Hf3Fe [P4/mmm] was studied in MS0, where its formation energy equals -0.1 eV per atom. BaLaNS [Pca2$_1$] was studied in GW (G₀W₀@PBEsol), where its computed band gap equals 1.8 eV.